With vdW-DF2, we obtain for AlCl3 on the clean TiN(111) surface, Ti-terminated (coverage 1.08 per nm², intact) (remark: the same calculation in r2SCAN+rVV10 missed its lab check; counts from the monomer, though the vapour can be largely dimers; at best metastable, as a reacted form is lower in r2SCAN+rVV10) an adsorption energy (negative if bound) of -2.31 eV.

Calculations on MoCl5 adsorbed on a full inhibitor layer of CF3COOH (bound by CF3COOH → C2OF3* + O* + ½ H2; 3.9 per nm²) on clean Mo(110) surface (1.54 nm² surface unit cell) with transition-state theory on r²SCAN+rVV10 (remark: not checked against measurements; with estimated vibrations) yield a Arrhenius activation energy of molecular desorption (400 °C) of 0.57 eV, a log10 of the prefactor of molecular desorption in s⁻¹ (400 °C) of 16.8, a log10 of the rate constant of molecular desorption in s⁻¹ (250 °C) of 11.3 and a log10 of the rate constant of molecular desorption in s⁻¹ (400 °C) of 12.6.